Computed values

We ran DFT (r2SCAN) on tetragonal Hf$_2$N$_2$Te [#131] and found that its formation energy is -1.62 eV per atom.
We ran DFT (r2SCAN) on hexagonal ordered Hf$_{0.5}$Zr$_{0.5}$N [#194] and found that its formation energy is -1.97 eV per atom.